At the r²SCAN ΔSCF on HSE06 geometries level, the mean line of the regular O atoms inside the amorphous Al2O3 in a stack of Al2O3 on As-terminated In0.5Ga0.5As(001) (remark: one small model of the interface; the alloy is an ordered stand-in) shows a core-level O 1s binding energy (from the valence band maximum of In0.5Ga0.5As, calibrated to one measured line) of 532.39 eV.

At the HSE06 on r²SCAN geometries level, an H atom (neighbours In at 1.81 Å (which has 5 O), Zn at 1.81 Å (4 O); nearest O at 2.63 and 2.86 Å) at an O vacancy holding one H (charge 0; as H on metal; the missing O was bonded to 1 In, 1 Ga and 1 Zn; nearest metals Zn at 1.7 Å, In at 2.0 Å, Ga at 2.4 Å, Ga at 3.4 Å and Ga at 3.6 Å) in amorphous InGaZnO<sub>4</sub> cooled from the melt at 3 K/ps (remark: not checked against measurements; a learned potential made the glass; this form is never the stable one in HSE06) shows an isotropic ¹H hyperfine coupling of 5.1 MHz, a principal ¹H hyperfine value (smallest in size) of 4.0 MHz, a principal ¹H hyperfine value (middle in size) of 4.5 MHz and a principal ¹H hyperfine value (largest in size) of 6.7 MHz.

According to r2SCAN meta-GGA, a Ga atom (neighbours O at 1.83, 1.83 and 1.92 Å; nearest metal In at 3.05 Å; 1.63 Å from the defect) with the most spin in its sphere at an O vacancy (charge +1; the missing O was bonded to 2 In, 1 Ga and 1 Zn; nearest metals Ga at 1.6 Å, In at 2.2 Å, In at 2.3 Å, Zn at 2.6 Å and Ga at 3.2 Å) in amorphous multicomponent oxide with In, Ga and Zn cations in a mole ratio of 3:1:1 (remark: a learned potential made the glass; the structure isn't a minimum in HSE06; it may ionize in a larger cell; this form is never the stable one in HSE06) has a net s spin on the atom (in its PAW sphere) of 0.110 electrons, a net p spin on the atom (in its PAW sphere) of 0.098 electrons and a net d spin on the atom (in its PAW sphere) of 0.003 electrons.

According to DD-PBE0 on HSE06 geometries, a cobalt-for-gallium substitution in β-gallium sesquioxide (charge -1, spin 3/2, on the Ga site with 6 O at a mean 2.00 Å, about Cs symmetry, nucleus: Ga with 4 O at 1.84 Å, 3.44 Å from the atom with the most spin, mean of 2 alike) (remark: the isotropic part lacks core polarization) has an isotropic ⁶⁹Ga hyperfine coupling a of 2.41 MHz and an axial ⁶⁹Ga hyperfine coupling b (A∥ = a + 2b) of 0.36 MHz.

At the ωB97M-V/SMD//B3LYP-D4 level, the aqueous oxidation of the Si-Si bond of SiH2(SiH3)-SiH3 (a cluster model of silicon) by H2O2 with F⁻ (3 further explicit waters, etchant at 1 mol/L, its parts already together, multistep oxidation) (remark: this method missed its lab check) shows a gas-phase electronic part of the Gibbs energy barrier at 25 °C of 8.5 kJ/mol, a continuum solvation part of the Gibbs energy barrier at 25 °C of 56.7 kJ/mol, a zero-point part of the Gibbs energy barrier at 25 °C of -4.9 kJ/mol, a thermal enthalpy part of the Gibbs energy barrier at 25 °C of 2.4 kJ/mol and an entropic (-TΔS) part of the Gibbs energy barrier at 25 °C of 43.2 kJ/mol.

At the B2GP-PLYP-D3(BJ)//ωB97X-D3(BJ) level, gaseous Mo(Me-amd)2 (name: bis(N,N'-dimethylacetamidinato)molybdenum) (remark: not checked against measurements; spin-contaminated; the ion is at best metastable) shows an adiabatic electron affinity (the anion is rearranged) of -0.49 eV and an anion vertical detachment energy (the anion is rearranged) of 1.18 eV.

At the HISS level, Sn on In's site with added H near the interface of amorphous Al2O3 on bixbyite In2O3(001) (0.9 Å into the bixbyite In2O3 from interface 1) (remark: one site in one model; not checked against measurements) shows a passivation reaction energy (negative if exothermic) exchanging atoms with H2 molecules (Fermi level at mid-gap of bixbyite In2O3) of -1.71 eV.

According to scalar-relativistic CCSD(T), a neutral Co atom interacting with a neutral Se atom in vacuum (lowest electronic state found, relative to the separate atoms) (remark: not checked against measurements) has an interaction energy (0.25 Å apart) of 9484.9 eV, an interaction energy (0.8 Å apart) of 282.2 eV, an interaction energy (1 Å apart) of 99.53 eV, an interaction energy (1.1 Å apart) of 60.17 eV, an interaction energy (1.2 Å apart) of 36.85 eV and an interaction energy (1.3 Å apart) of 22.16 eV.

According to r²SCAN+rVV10, the reaction Hf(NO3)4 → HfN4O12* (with its ring open) at a full inhibitor layer of acetic acid (bound by AcOH → C2H3O2* + ½ H2; 7.6 per nm²) on clean (0001) surface of ruthenium (1.57 nm² cell) (remark: not checked against measurements; an inhibitor lifts off the surface, over an unknown barrier; includes a rearrangement of the surface; the adsorbed precursor is ionized, so this holds only at about one per cell; the inhibitors move aside, over an unknown barrier) has an activation barrier (from the adsorbed state) of 0.52 eV.

According to RPBE, Co(0001)-supported Ir3 cluster (lowest form found, unreacted with the surface) (remark: the same calculation in r2SCAN+rVV10 missed its lab check) has a binding energy per atom against isolated adatoms (positive if bound) of 0.35 eV, an energy to detach one atom as an isolated adatom of 0.72 eV, an energy per atom relative to the bulk metal of 1.20 eV and a binding energy per atom against free atoms (positive if bound) of 5.32 eV.

According to HSE06 hybrid DFT, Zr on Y's site in YAG (Y3Al5O12) (Ia-3d) (remark: this method missed its lab check on levels) has a zero phonon line (hole capture at charge 0) of 4.95 eV, a relaxation energy (hole capture at charge 0) of 0.99 eV, a mean phonon energy (hole capture at charge 0) of 74 meV, a lower bound on the Huang Rhys factor (hole capture at charge 0) of 13.3, a classical barrier to nonradiative capture (hole capture at charge 0) of 3.97 eV and an emission peak if radiative (hole capture at charge 0) of 3.96 eV.

According to r²SCAN-D4//ωB97X-D3(BJ), the gas-phase reaction Ru(chd)(CO)2 + Si(OH)3(Si(OH)3) → Ru(Si(OH)3)2(chd)(CO)2 (second reactant: a molecular model of an oxygen vacancy, which is an Si-Si bond; surface modeled: silica; chd: 1,3-cyclohexadiene) (remark: not checked against measurements) has a reaction enthalpy at 298 K of -172.4 kJ/mol.

According to r²SCAN+rVV10, monoclinic P21/c ZrO<sub>2</sub> with 6.25% cation-site Sb doping and 1.56% of O sites vacant for charge compensation (stress-free, one quasi-random Zr30Sb2O63 cell) (remark: not checked against measurements) has a shortest edge of the pseudocubic cell of 5.137 Å, a middle edge of the pseudocubic cell of 5.254 Å and a longest edge of the pseudocubic cell of 5.301 Å.

According to ωB97X-D3(BJ), the insertion reaction Ga(CH<sub>3</sub>)<sub>3</sub> + SiH<sub>2</sub> → Ga(SiH<sub>2</sub>CH<sub>3</sub>)(CH<sub>3</sub>)<sub>2</sub> in the gas phase has a Ga-C distance (broken bond, in the product) of 3.58 Å, a Ga-C Mayer bond order (broken bond, in the product) of 0.00, a Ga-Si distance (new bond in the product) of 2.40 Å, a Ga-Si Mayer bond order (new bond in the product) of 0.92, a Si-C distance (new bond in the product) of 1.88 Å and a Si-C Mayer bond order (new bond in the product) of 1.10.

According to HSE06-D3//r²SCAN+rVV10, CH<sub>3</sub> adsorbed on Si(100)-(2×1) with one OH and one H per dimer, all OH on the same side of the row (coverage 0.85 per nm², intact) (remark: not checked against measurements; a self-trapped state could be lower; the gap nearly closes, so it's sensitive to the cell and method; at best metastable, as a reacted form is lower in r2SCAN+rVV10; a bond of the surface opens) has an adsorption energy (negative if bound) of -1.13 eV.

According to scalar-relativistic r²SCAN, a neutral F atom interacting with a neutral Ti atom in vacuum (lowest electronic state found, the interaction energy over the bare nuclei's repulsion) (remark: not checked against measurements) has a screening function (0.4 Å apart) of 0.124, a screening function (0.45 Å apart) of 0.102, a screening function (0.5 Å apart) of 0.0824 and a screening function (0.6 Å apart) of 0.0523.

According to DFT (PBEsol), rutile-structured TiO<sub>2</sub> with 4 lanthanum substituted for titanium and 2 missing oxygen atoms per 8 formula units (lowest arrangement found, stress-free, space group Cc, the ideal rutile cell's axes a ≤ b) (remark: the same calculation in PBEsol on the r2SCAN+rVV10 structure missed its lab check; the rutile cell is probably only metastable; the rutile cell is partly reconstructed) has an optical permittivity along a of 4.91, an optical permittivity along b of 4.91 and an optical permittivity along c of 5.17.

At the RPBE//rev-vdW-DF2 level, the surface reaction MoCl<sub>2</sub>_ads → MoCl_ads + Cl_ads on single-crystal Mo(110) shows an activation barrier from the adsorbed reactant of 0.49 eV.

According to HSE06-D3(BJ)//r²SCAN+rVV10, the reaction Al* + 3 F* + 2 HI(g) → Al vacancy + AlFI2(g) + 2 HF(g) at a top Al atom (originally bonded to 4 F and 2 O) on AlOF (amorphous) (in a rebuilt form of the surface, 1.39 nm² cell) (remark: r2SCAN+rVV10 missed its lab check on which materials etch; one site of one small amorphous model) has an overall reaction energy per atom removed of 5.68 eV.

At the optB88-vdW//rev-vdW-DF2 level, HCHO_ads on rhodium (211) (remark: the same calculation in rev-vdW-DF2 missed its lab check on binding energies) shows a harmonic free energy of adsorption at 10 Pa (200 °C) of -0.20 eV, a harmonic free energy of adsorption at 10 Pa (300 °C) of 0.05 eV and a harmonic free energy of adsorption at 10 Pa (400 °C) of 0.29 eV.

According to vdW-DF2, Pt(MeCp)Me3 adsorbed on bare NiAl(110) (coverage 1.08 per nm², intact) (remark: the same calculation in r2SCAN+rVV10 missed its lab check) has an adsorption energy (negative if bound) of -0.52 eV.

At the r2SCAN meta-GGA level, an interstitial carbon atom in ruthenium monoaluminide (RuAl) (Pm-3m) (under 1 bar each of CH4 and H2, if no compound forms) (remark: not checked against measurements) shows a log10 of the solubility in C atoms per host atom (100 °C) of -23.4, a log10 of the solubility in C atoms per host atom (400 °C) of -10.6 and a log10 of the solubility in C atoms per host atom (800 °C) of -4.4.

At the HISS + transition-state theory with r²SCAN prefactors level, O-vacancy defect in a-In-Ga-Zn-O of metal composition In:Ga:Zn = 10:1:1 (atomic) (177-atom sample no. 7) (remark: a learned potential made the glass; not checked against measurements; the highest saddle's energy is only estimated; corrected for the glass's own relaxation) shows a log10 of the defect's diffusivity in cm²/s (at 300 °C, Fermi level at the conduction band minimum, with trapping at charge 0) of -13.2 and a log10 of the defect's diffusivity in cm²/s (at 400 °C, Fermi level at the conduction band minimum, with trapping at charge 0) of -11.6.

According to r²SCAN+rVV10, an isolated slab with 4 metal-atom layers built from bulk P42/nmc ZrO<sub>2</sub> in the (110) orientation (indexed on a 3.6 × 3.6 × 5.2 Å cell, bare, held to its symmetry) (remark: not checked against measurements; keeps its phase only while its symmetry is held) has a mean bond length in cation layer 1 (counted from the surface, mean of both faces) of 2.090 Å and a mean bond length in cation layer 2 (counted from the surface, mean of both faces) of 2.148 Å.

According to binary-encounter-Bethe (BEB) theory on Hartree-Fock orbitals with an ωB97M-V threshold, gaseous InF2(OH) (name: difluoro(hydroxo)indium) (remark: not checked against measurements) has a total electron-impact ionization cross section at 200 eV of 6.56 Å², a total electron-impact ionization cross section at 500 eV of 4.41 Å² and a total electron-impact ionization cross section at 1000 eV of 2.83 Å².

According to r²SCAN+rVV10, a neutral Be atom on Al's site in unpassivated clean AlN(10-10) surface (1.23 nm² cell) (remark: this method missed its lab check; a carrier lies partly on the slab's underside; includes a rearrangement of the surface; may include the trapping of the dopant's carrier) has a segregation energy from the sixth atomic layer to the second atomic layer (negative if favourable) of -0.51 eV and a segregation energy from the sixth atomic layer to the fourth atomic layer (negative if favourable) of -0.29 eV.

According to DFT-LDA, Pca21 La:ZrO<sub>2</sub> (6.25% La on the cation sublattice, 1.56% compensating V_O on the O sublattice, dopants filling adjacent (001) cation planes in sequence) (stress-free, Zr30La2O63 cell) (remark: not checked against measurements) has a Hill bulk modulus of 203 GPa and a Hill shear modulus of 97 GPa.

According to r2SCAN meta-GGA, an O atom (neighbours Ga at 1.83 Å (which has 4 O), In at 2.07 Å (4 O), In at 2.13 Å (6 O)) in amorphous In-Ga oxide (In:Ga = 1:2) (defect-free, quenched sample 1) (remark: not checked against measurements; a learned potential made the glass) has an initial-state O 1s binding-energy shift (relative to its element's mean in the defect-free film) of 0.28 eV.

At the harmonic transition-state theory on r²SCAN+rVV10//rev-vdW-DF2 level, CH<sub>2</sub>NH<sub>2</sub>(ads) → CHNH<sub>2</sub>(ads) + H(ads) on Si-terminated tetragonal WSi<sub>2</sub>(112) (remark: the same calculation in rev-vdW-DF2 missed its lab check on barriers; the surface itself rearranges; the barrier may be too low, as DFT didn't follow the whole path) shows a log10 of the backward rate constant in s⁻¹ (300 °C, per site at unit coverages) of 4.5.

At the PBE0-D3(BJ) level, gaseous SbH2(OSiMe3) shows a dipole moment of 0.81 D, a HOMO energy of -7.42 eV, a computed HOMO-LUMO gap of 6.36 eV, a zero-point energy of 337.5 kJ/mol, a standard entropy at 298 K of 440 J/(mol K) and a harmonic wavenumber of the strongest infrared band of 939 cm-1.

According to r²SCAN+rVV10, a free-standing (010) slab of polar orthorhombic (Pca21) HfO<sub>2</sub> with 6 cation layers (polar axis c, with 2 × (O replaced by NH) on each face per 26 Å² cell) (remark: not checked against measurements) has a surface energy (mean of both faces, relative to the crystal and free NH3 and H2O at 0 K) of 3.48 J/m2, an energy relative to the bulk monoclinic (P21/c) phase and free NH3 and H2O at 0 K of 997.4 meV per cation, an energy of the crystal that it was cut from relative to the bulk monoclinic (P21/c) phase of 44.8 meV per cation and an energy change from the bare film (per O replaced by NH, taking up NH3 and giving off H2O, negative if favorable) of 0.944 eV.

According to ωB97M-V//r²SCAN+rVV10, SiF<sub>4</sub> on the 2×1 reconstructed Ge(100) surface terminated by one Cl per dimer atom (coverage 0.78 per nm², intact) (remark: not checked against measurements) has an adsorption energy (negative if bound) of -0.23 eV.